Simulation summary

| Compound | Case | Method | Remark | Result |
|---|---|---|---|---|
| the reaction SiH3F* → SiH3* + F* on Ir(211) | - | rev-vdW-DF2 | this method missed its lab check; the path may rise further; it probably has a faster way to split; only an estimate, as no saddle converged; a reactant or product has no intact minimum; further bonds break past the saddle | forward barrier E_a,fwd, referenced to the adsorbed reactant 0.16 eV; apparent activation energy relative to the gas-phase reactant -0.17 eV |
| the gas-phase silylation MoO2Cl2 + Si2H6 → MoO2(SiH3)Cl + SiH3Cl | - | r2SCAN-D4//ωB97X-D3(BJ) | not checked against measurements; DFT didn't confirm the whole path; part of the path wasn't followed, so the barrier may be higher | 298 K enthalpy of the transition structure on the singlet PES relative to infinitely separated reactants 135.8 kJ mol⁻¹ |
| F on O's site in amorphous In-Ga-Zn oxide (In:Ga:Zn = 3:1:2) | at an O site originally bonded to Ga at 1.88 Å, Zn at 2.01 Å, In at 2.10 Å, In at 2.16 Å, Fermi level at the conduction band minimum, against ½F2 and ½O2 | DD-PBE0 | a learned potential made the glass; not checked against measurements; one site in one model; may include the glass's own relaxation | formation energy at charge +1 -0.52 eV |
| loss of one H atom from adsorbed CNC(CH₃)NC to the Co/Si-terminated CoSi(100) surface, leaving CNC(CH₂)NC* and H* | - | harmonic transition-state theory on RPBE//rev-vdW-DF2 | - | lg(k_fwd/s⁻¹) at 200 °C -2.6; lg(k_fwd/s⁻¹) at 300 °C -0.1; lg(k_fwd/s⁻¹) at 400 °C 1.7; common logarithm of the rate constant of the back reaction in s⁻¹ per site, at 300 °C and unit coverages 1.9 |